Compound; Space group; Theory; Remark; Formation energy from the elements [eV atom⁻¹]
CdZn4Se5; R3m; HSE06; -; -0.84
TaRhGe; F-43m; MS-PBEl; -; -0.60
RhPtAl2; P4/mmm; MACE-MPA-0 (machine-learned potential); -; -1.03
Cs2KRhF6; Fm-3m; r2SCAN-L; -; -2.57
HfCo2Cu; P4/mmm; HSE06; doubtful: it includes the strain energy of another functional's geometry; -0.05
Au2In3Sn; P-4m2; r²SCAN; -; -0.26
Hf3GeSn2; P3m1; PBEsol; -; 0.03
Ta2W2Se6TeS; Cm; HSE06+D3(BJ); -; -0.75
Zn5S2Te3; I-4m2; HSE06; doubtful: it includes the strain energy of another functional's geometry; -0.71
TaVW2; P2/m; SevenNet-0 (machine-learned potential); -; -0.16
PdPt3Ni4Ge2Si2; I4mm; MACE-MPA-0 (machine-learned potential); -; -0.51
Mg2CoZn3; R-3m; PBEsol; -; -0.16
Cd4SeSPo2; I-4; LAK; -; -0.63
LaZrNO2; I212121; r2SCAN+D3(BJ); -; -3.10
Zr2SbS; R3m; BLYP; doubtful: it includes the strain energy of another functional's geometry; -0.98
ZnRh2NiC; P4/mmm; PBEsol; -; -0.13
VAl; Pmma; r²SCAN; -; -0.26
CaAuZn2; R3m; PET-MAD-S 1.6 (machine-learned potential); -; -0.44
RbZnAuS2; Cmme; r²SCAN; -; -0.92
In5GaAs3Sb3; P3m1; r²SCAN; -; -0.27
ZrHf2S2Se4; C2; r2SCAN+rVV10; -; -1.66
YCuMnGe2; I-4m2; HSE06; -; -0.54
CdSnAsSb; R3m; HSE06; doubtful: it includes the strain energy of another functional's geometry; -0.13
LuCdPO; R-3m; PBEsol; -; -1.69